Computed values

At the r²SCAN+rVV10//rev-vdW-DF2 level, the reaction Al(hfac)Cl* → Al(hfac)* + Cl* on Al/Cu-terminated θ-CuAl2(101) (hfac: hexafluoroacetylacetonate) (remark: the same calculation in rev-vdW-DF2 missed its lab check) shows an activation energy from the adsorbed reactant of 0.52 eV.

According to RPBE ΔSCF on r²SCAN+rVV10 geometries, a C atom (in C8H10O2Ru; bonded to 3 H and C; one of 2 alike) of the adsorbed product of the step Ru(dmbd)(CO)3 → Ru(dmbd)(CO)2* + CO* (dmbd = 2,3-dimethylbutadiene) on (111) surface of platinum with 25% of its fcc hollows occupied by oxygen in a 2×2 superstructure (coverage 0.94 per nm²) (remark: its lab check passed, but had no case like this; the program warned about the relaxation's electronic state; the product may have lower forms) has a C 1s core-level binding energy (CLBE, Fermi-level reference, aligned to one measured peak) of 284.51 eV.

At the DFT-r2SCAN level, H interstitial close to the Ge(001)/HfO2 interface (0.5 Å into the Ge from interface 2, the lower (001) face of Ge against HfO2, bonded to 1 O at charge +1, bonded to 1 O at charge -1, Fermi level at the VBM of Ge, against H2 molecules) (remark: one site in one model; not checked against measurements) shows a formation energy for a defect charge of 0 of 1.65 eV.

At the TASK on r²SCAN geometries level, In2O3 (Ia-3) with B on 3.12% of the In sites (9.5×10²⁰ cm⁻³) (periodic array of neutral dopants, site beside 6 O, at the undoped r2SCAN lattice, site symmetry 1, no spin-orbit coupling) (remark: not checked against measurements; another form is close in energy, and other methods may prefer it) shows a doping-induced valence band edge shift (aligned at the host cores) of 0.012 eV, an unfolded spectral weight of the valence band maximum of 78 %, a B character at the top of the valence band of 0.0 %, an energy shift of the bottom of the conduction band on doping, with the cores of the host atoms lined up of 0.023 eV, a Bloch spectral weight of the CB edge of 94 % and a proportion of the CBM wavefunction residing on B of 0.3 %.

According to detailed balance with unit sticking on r²SCAN+rVV10//rev-vdW-DF2, CH3NHCH2CH2N(CH3)CH3* on Al-terminated Ni2Al3(10-11) (remark: the same calculation in rev-vdW-DF2 missed its lab check on binding energies) has a log10 k_des (s⁻¹) at 200 °C of -0.5, a log10 k_des (s⁻¹) at 300 °C of 3.0 and a log10 k_des (s⁻¹) at 400 °C of 5.4.

At the HSE06 on r²SCAN+rVV10 geometries level, vacancy-compensated Ga-doped Hf0.25Zr0.75O2 (monoclinic, P21/c) with 12.5% Ga on cation sites and 3.12% vacancies on O sites (stress-free, one quasi-random Zr21Hf7Ga4O62 cell) (remark: not checked against measurements; the polar phase is strongly distorted) shows a HOMO offset relative to the polar orthorhombic Pca2_1 phase, with levels aligned at the anions of 0.02 eV and a conduction band edge relative to that of the polar Pca21 phase, with levels aligned at the anions of -0.10 eV.

At the ωB97M-V/SMD//B3LYP-D4 level, the aqueous cleavage of the Ge-Ge bond of GeH(OH)2-GeH3 (a cluster model of germanium) by acid hydrolysis with H3O⁺ (3 further explicit waters, etchant at 1 mol/L, direct path with no adduct) (remark: this method missed its lab check; in ωB97M-V/SMD it lies below a neighboring minimum, so is no barrier from that side; probably too high, as the hydronium must stay beside the bond) shows a Gibbs energy ΔG at 25 °C of transition state 2 (2 hydrogen transfers) referenced to infinitely separated reactants of 175.7 kJ/mol.

According to BEEF-vdW on rev-vdW-DF2 geometries, an ordered monolayer of the carboxylic acid C8H8O2 (R-COOH → RCOO* + H*, R = benzyl, H* on a surface anion) on bare wurtzite ZnO(10-10) (remark: not checked against measurements; a small difference, which magnifies errors) has a differential reaction energy per molecule from 2.39 to 2.98 molecules/nm² (negative = favorable) of -2.4 eV and a differential reaction energy per molecule from 2.98 to 3.98 molecules/nm² (negative = favorable) of -1.3 eV.

According to PBEsol with a finer k-mesh on r²SCAN+rVV10 geometries, a shorted MIM capacitor with a wurtzite Al0.67Sc0.33N(0001) dielectric and Pt(111) electrodes (8 cation planes thick, ordered alloy with zigzag chains of the rarer cation, fcc Pt strained to fit the film, abrupt single-domain model, with 1 N removed and 1 O added for each outermost cation at its top interface, polarized toward the top interface) (remark: the same calculation in HSE06 missed its lab check; a band edge is near the Fermi level in r2SCAN+rVV10, so carriers may spill into the film) has an electron injection barrier at the electrode from which the polarization points away of 1.27 eV, an electron barrier height for polarization directed toward the interface of -0.21 eV, a hole Schottky barrier height with polarization pointing away from the interface of 1.07 eV and a hole Schottky barrier height with polarization pointing toward the interface of 2.55 eV.

According to RPBE//rev-vdW-DF2, the reaction Zn(iPr-amd)(C2H5)* → Zn(iPr-amd)* + C2H5* on Co(0001) (iPr-amd: N,N'-diisopropylacetamidinate) has an apparent activation barrier, referenced to the gas-phase reactant of 1.14 eV.

At the B2GP-PLYP-D3(BJ)//ωB97X-D3(BJ) level, gaseous Ru(CO)(tBu-dad) (name: carbonyl(1,4-di-tert-butyl-1,4-diazabutadiene)ruthenium) (remark: a ground state's spin is unsure) shows an electronic energy difference (triplet minus singlet) of 0.63 eV.

At the r²SCAN molecular dynamics level, the recoil ejection of S from the surface of pristine Mo(110) after an uptake of 7.2 S atoms nm⁻² (kick along the outward normal to the S atom, which has 4 S-Mo bonds to the surface and lies 0.01 Å below the highest atom, 0.84 nm² cell at 0 K) (remark: this method missed its lab check on differences between elements' cohesive energies; from the kinematics of one elastic head-on hit from behind, so not a sputtering threshold) shows a kinematic minimum of the He ion energy for producing the threshold recoil of 15.7 eV, a kinematic minimum of the Ne ion energy for producing the threshold recoil of 6.52 eV, a kinematic minimum of the Ar ion energy for producing the threshold recoil of 6.25 eV, a kinematic minimum of the Kr ion energy for producing the threshold recoil of 7.72 eV, a kinematic minimum of the Xe ion energy for producing the threshold recoil of 9.79 eV and a minimum incident electron energy to transfer the threshold recoil energy of 83.5 keV.

At the r²SCAN+rVV10 level, antipolar orthorhombic (Pbca) ZrO2 with La on 6.25% of the cation sites and compensating vacancies on 1.56% of the O sites (clamped to the polar phase's (111) plane at +1% biaxial strain, in its own lowest orientation, one quasi-random Zr30La2O63 cell) (remark: not checked against measurements) shows an energy above the polar Pca2_1 film of -6.5 meV per formula unit.

At the r²SCAN on HSE06 geometries level, the Ta_Hf defect in ferroelectric orthorhombic hafnia (charge 0, spin 1/2, about C1 symmetry, nucleus: Hf with 7 O at 2.04 to 2.26 Å, 3.38 Å from the atom with the most spin) (remark: the electron may be partly the host's own) shows a ∫(ρ↑ − ρ↓) dV over the atom's Voronoi cell of 0.008 electrons.

According to LC-ωPBE-D3(BJ)/SMD//B3LYP-D4 with no outer waters, the reduction [GeCl(OH)4]⁻ + 2 H⁺ + 2 e⁻ → [GeCl(OH)2]⁻ + 2 H2O in aqueous solution (remark: the same calculation in ωB97M-V/SMD missed its lab check; the method's mean absolute error on like measurements is 0.44 V) has a standard potential E° vs. SHE of -0.21 V.

At the HSE06 on r²SCAN+rVV10 geometries level, Al substituting for Zr paired with an O vacancy at the 180° domain wall on (010) in polar orthorhombic (Pca2₁) ZrO2 (with the tetragonal pattern kept and the polar layers in register, charge +1, defect at (0, 0, 0) and (0.25, -0.25, -0.25) of the non-polar parent's cell, 3-fold O site, one defect per 54 Å² of wall) (remark: not checked against measurements; uncorrected for its images' field, which can attract the wall) shows an abs(ΔE) between the two domains of 0.107 eV.

According to PBE0-D3(BJ) on r²SCAN+rVV10 geometries, the reaction Ta-O + CH3OH → Ta-OCH3 + H-O of one molecule with one Ta-O bond in glassy Ta2O5 (at one 1.9 Å bond picked for a low transition state, with the attacked Ta bonded to 6 O, and the leaving O to 2 Ta at an angle of 130° to the bond) (remark: barely checked against measurements; a learned potential made the glass; other bonds change too; probably about 0.2 eV too low, to judge by coupled cluster on molecules; the search is unsure in glasses with a metal; the attacked bond doesn't fully break) has a transition-state energy relative to the gas-phase molecule and pristine glass of 0.16 eV and a barrier height from the molecule's lowest-energy configuration adjacent to the bond of 0.36 eV.

At the PW6B95-D3(BJ)//ωB97X-D3(BJ) level, the gas-phase oxidative addition Cu(hfac) + CH3OH → CuH(CH3O)(hfac) (hfac: hexafluoroacetylacetonate) (remark: the same calculation in ωB97M-V missed its lab check on transition metals' reaction enthalpies; a species has a lower, rearranged form) shows an enthalpy of reaction at 298 K of 121.8 kJ/mol.

At the r²SCAN+rVV10 level, the band of the symmetric Si-C stretch of CH3 bonded to Si (mixed with the symmetric Si-O stretch of O bonded to two Si; one mode per cell) at the reacting site before the step O-SiMe3* + Sn(NMe2)4 → O-Sn(NMe2)3* + SiMe3(NMe2) (earlier: SiMe3(NMe2) binds at O-H and loses NMe2 as HNMe2) on α-cristobalite SiO2(101) with a single-silanol density of 4.9 nm⁻² (1.6 nm² cell) (remark: not checked against measurements; less sure, as it couples to atoms that were held) shows an IR intensity per cell from the dynamic dipole normal to the surface of 6.0 km/mol.

According to RPBE, diffusion of the pair of substitutional Nb and a vacancy on Al sites along the Σ5 (310)[001] symmetric tilt grain boundary in CsCl-type IrAl (remark: not checked against measurements) has a barrier height for diffusive migration along [001] of 2.55 eV, a barrier height for diffusive migration along [1-30] of 4.67 eV, an excess migration barrier over bulk for the easiest direction of -0.94 eV and a migration barrier in the easiest direction minus the bulk's, plus the segregation energy of -2.21 eV.

At the DFT-HSE06 level, a Ge DB (O_3 back-bonds) with added H near the GeO2/Ge(001) interface (3.6 Å into the amorphous GeO2 from interface 2) (remark: one site in one model; a nearby site is lower; a lower state of another sort isn't counted; a lower structure may be missing; not checked against measurements) shows a binding energy of H referenced to interstitial H (5.0 Å into the amorphous GeO2), Fermi energy at mid-gap of Ge, positive = bound of 1.52 eV.

At the DFT-HSE06 level, the Mg_Al-Mg_Al complex in wurtzite aluminum nitride (space group P6_3mc, No. 186) (charge 0, spin 1, about Cs symmetry, nucleus: Al with 4 N at 1.89 to 1.90 Å, 5.76 Å from the atom with the most spin) (remark: the isotropic part lacks core polarization) shows an isotropic ²⁷Al HFCC of 4.29 MHz and a ²⁷Al anisotropic hyperfine constant b (A∥ = a + 2b) of 0.26 MHz.

At the DFT-HSE06 level, N on P's site next to P on In's site in zinc-blende InP (space group F-43m) (charge +1, spin 1/2, about C3v symmetry, nucleus: P with 1 P at 2.26 Å and 3 In at 2.61 to 2.65 Å, 4.57 Å from the atom with the most spin, mean of 3 alike) (remark: this charge is never the stable one) shows a ∫(ρ↑ − ρ↓) dV over the atom's Voronoi cell of 0.009 electrons and a p contribution to the site's PAW-sphere spin magnetisation of 0.004 electrons.

According to B2GP-PLYP-D3(BJ)//ωB97X-D3(BJ), the gas-phase dissociative ionization e⁻ + IrCp(vtms)(CO) → IrCp(CO)⁺ + SiMe3(vinyl) + 2 e⁻ (vtms: vinyltrimethylsilane) (remark: not checked against measurements) has a 0 K thermochemical threshold energy of 9.94 eV.

At the DFT-HSE06 level, near-interfacial V_O defect containing 2 added H atoms, a-HfO2 on a-InGa3Zn2O8 (0.7 Å into the amorphous InGa3Zn2O8 from interface 1) (remark: one site in one model; one charge is only metastable; the passivant doesn't stay bonded at the defect; includes a wider rearrangement of the stack; this method missed its lab check) shows a thermodynamic charge-state transition energy (+4/+3) measured from the valence band top of amorphous InGa3Zn2O8 of 4.63 eV.

At the harmonic transition-state theory on r²SCAN+rVV10//rev-vdW-DF2 level, the reaction Rh(EtCp)(cod)* + O* → Rh(cyclo[C(CHCH3)CHCHCHCH])(cod)* + OH* on Rh(100) (cod: 1,5-cyclooctadiene) (remark: the same calculation in rev-vdW-DF2 missed its lab check on barriers; an adsorbate's ring lies on the surface, and has nearly left its metal) shows a log10 of the reverse rate coefficient in s⁻¹ per surface site at 300 °C, for unit coverages of the reacting species of -13.8.

At the DD-PBE0 on HSE06 geometries level, the Hg_Sn defect in cassiterite (tin dioxide) (charge 0, spin 1, about D2h symmetry, nucleus: Sn with 6 O at 2.06 to 2.07 Å, 5.73 Å from the atom with the most spin, mean of 8 alike) shows a ∫(ρ↑ − ρ↓) dV over the atom's Voronoi cell of 0.000 electrons.

At the r²SCAN on r²SCAN+rVV10 geometries level, the reaction Si-O + HCl → Si-Cl + H-O of one molecule with one Si-O bond in glassy Al2SiO5 (lowest found in a search over such bonds) (remark: barely checked against measurements; a learned potential made the glass; probably about 0.2 eV too low, to judge by coupled cluster on molecules; the search is unsure in glasses with a metal; the molecule may have easier ways to react; the attacked bond doesn't fully break; includes a lasting rearrangement of the glass) shows a transition-state energy relative to the gas-phase molecule and pristine glass of 1.19 eV.

According to rev-vdW-DF2, the CH3* → CH2* + H* step on Al3Sc(111) with Al/Sc termination and a CH3 precoverage of 8.6 nm⁻² (1.16 nm² cell) has a TS C···H distance (bond cleavage) of 1.74 Å, a transition-state imaginary-mode wavenumber with immobile slab atoms, sign dropped of 1126 cm^-1, a net adsorbate charge at the transition state from Bader analysis of -1.42 e and a ZPE difference between transition state and initial state of -0.18 eV.

At the r²SCAN on HSE06 geometries level, carbon-site fluorine neighboring silicon-site vanadium in 4H-silicon carbide (4H polytype, charge +1, spin 3/2, on the hexagonal site of C and the quasi-cubic site of Si, about C1 symmetry, nucleus: V with 3 C at 2.00 to 2.04 Å and 1 F at 2.05 Å, part of the defect and with the most spin) (remark: not checked against measurements; this charge is never the stable one; a state with opposed spins is lower; the ground state is unsure; the sign means little, as η is near 1) shows a CQ(⁵¹V) of -5.58 MHz.

According to r²SCAN+rVV10, the reaction N(surface) + 3/2 Cl2(g) → 3 Cl(surface) + 1/2 N2(g) on initially clean ZrN(100) with 4.8 nm⁻² of N replaced, each by 3 Cl (0.84 nm² cell) (remark: not checked against measurements; a rebuilt layer, which a real surface needn't reach) has a mean energy change of the reaction on going from zero to this coverage of -5.43 eV.

According to rev-vdW-DF2//r²SCAN+rVV10, the reaction InCl3(THF)2* + 3 H* (on O) → In vacancy holding 3 H + InCl3(THF)2(g) at a top In atom (originally bonded to 5 O) on In2O3 (bixbyite), (111) surface, no adsorbates (1.78 nm² cell) (remark: not checked against measurements; a state may be metastable) has a desorption energy of the volatile etch product of 2.38 eV.